{"compound": "HfSi on a CdSe(0001̄) substrate", "method": "r²SCAN", "interface energy [J/m2]": 0.09}
{"compound": "crystalline Tc–a-Al₂O₃ interface, with 4.5 O/nm² at the interface", "method": "r2SCAN with HSE06 band edges", "remark": "a learned potential made the glass; doubtful", "p-type Schottky barrier height [eV]": 3.672}
{"compound": "cubic ZrO₂(110)/cubic C(110) junction", "method": "r2SCAN+rVV10", "minimum distance across the interface d_min [Å]": 1.47}
{"compound": "rhombohedral MoB₂(101̄4)/orthorhombic CaZrO₃(001) interface", "method": "r2SCAN+rVV10 with HSE06 band edges", "remark": "this method failed a lab check: a barrier's change between two metals on one substrate", "n-type Schottky barrier height [eV]": 1.48, "p-type Schottky barrier height [eV]": 4.15}
{"compound": "Er₂Pt on a GaAs(001) substrate", "method": "r2SCAN with HSE06 band edges", "remark": "this method failed its lab check; 4f levels left out", "n-type Schottky barrier height [eV]": 0.33, "p-type Schottky barrier height [eV]": 0.89}
{"compound": "Si→S substitution at the TiSi(001)/Si(111) junction interface", "system": "impurity sheet density 1.95×10¹⁴ cm⁻²", "method": "r²SCAN", "remark": "a lone dopant may differ; an idealized interface; this method failed its lab check", "barrier height for electrons (ΦB,n) [eV]": 0.14, "p-type Schottky barrier height [eV]": 0.63}
{"compound": "monoclinic HfZrO₄(102̄)/hexagonal WC(112̄0) junction", "method": "r2SCAN+rVV10", "remark": "an idealized interface; this method failed its lab check", "reciprocal of the frozen-ion interface capacitance per unit area [m²/F]": 1.4, "additional equivalent oxide thickness (EOT) with clamped ions [Å]": 0.5}
{"compound": "a-Ge₀.₈Si₀.₂O₂ gate dielectric on GaN", "method": "r²SCAN", "remark": "a learned potential made the glass", "gate insulator density ρ_ins [g/cm3]": 3.312, "electronic dielectric constant of the gate insulator": 2.446}
{"compound": "tetragonal Sn(110)/monoclinic V₂O₅(001) junction", "method": "r2SCAN+rVV10", "minimum distance across the interface d_min [Å]": 2.17, "interfacial dipole energy [eV]": -2.66}
{"compound": "cubic La₂Hf₂O₇(110)/bcc Mo(110) junction", "method": "r2SCAN+rVV10", "remark": "this method missed its lab check", "static εzz of the film (z along the normal)": 25.2}
{"compound": "film of tetragonal Pb₂ZrTiO₆(110) [perovskite (100)] on rock-salt NiO(100)", "method": "r2SCAN+rVV10 with HSE06 band edges", "valence band offset ΔEv (positive if lower in the substrate) [eV]": -0.34}
{"compound": "hexagonal La(0001)/cubic LaAlO₃(110) junction", "method": "r2SCAN+rVV10", "minimum distance across the interface d_min [Å]": 2.45, "interfacial dipole energy [eV]": 0.30}
{"compound": "PtPb₄ on an AlGaN₂(101̄0) substrate", "method": "r²SCAN", "interface energy [J/m2]": 1.55}
{"compound": "IrTe₂/single-layer ZrSe₂", "method": "r2SCAN+rVV10 with HSE06 band edges", "remark": "this method failed a lab check: a barrier's change between two contacts, against spectra", "n-type Schottky barrier height [eV]": 0.269, "p-type Schottky barrier height [eV]": 0.774}
{"compound": "Pd(100)/single-layer WSSe (S side down)", "method": "r2SCAN+rVV10", "unrelaxed interfacial cleavage energy [J/m2]": 1.514, "interface distance d [Å]": 2.236, "contact work function [eV]": 5.167, "VL shift on addition of the two-dimensional layer [eV]": -0.947}
{"compound": "NiSi on a CdSe(0001) substrate", "method": "r²SCAN", "interface energy [J/m2]": 1.42}